Computed values

We ran r²SCAN+U on Sr₁₆Cr₇VSb₈O₄₈ [I4/m] and found that its largest atomic moment is 2.43 μB, its magnetisation is 0.01 T and its lead of parallel spins over the best other order is -2 meV per magnetic atom.

When Sc₆NiSb₂ [P-62m] is calculated with r2SCAN, the largest atomic moment is 0.44 μB, the magnetisation is 0.25 T, the size of the spin polarisation at Fermi level is 32 % and the lead of parallel spins over the best other order is 10.7 meV per magnetic atom.

When Li4Ni3Ti3Sb2O16 [Cm] is calculated with r²SCAN+U, the largest atomic moment is 1.67 μB, the magnetisation is 0.00 T and the lead of parallel spins over the best other order is -4 meV per magnetic atom.

We ran r2SCAN on LiCa7Pt24O48 [Cmmm] and found that its largest atomic moment is 0.08 μB, its magnetisation is 0.01 T and its size of the spin polarisation at Fermi level is 11 %.

We ran r2SCAN on Ca₄Ru₆O₁₉ [I23] and found that its largest atomic moment is 1.34 μB, its magnetisation is 0.00 T and its lead of parallel spins over the best other order is -164 meV per magnetic atom.

When Ti6Co7Ga16 [I4/mmm] is calculated with r2SCAN, the largest atomic moment is 0.64 μB, the magnetisation is 0.07 T and the size of the spin polarisation at Fermi level is 60 %.

We ran r2SCAN on Cr₃N [C222₁] and found that its largest atomic moment is 2.34 μB, its magnetisation is 0.00 T, its size of the spin polarisation at Fermi level is 0.00 % and its lead of parallel spins over the best other order is -254 meV per magnetic atom.

We ran r2SCAN on Sr₄V₄O₁₁ [R-3m] (remark: the magnetic order is undecided) and found that its largest atomic moment is 1.58 μB and its magnetisation is 0.00 T.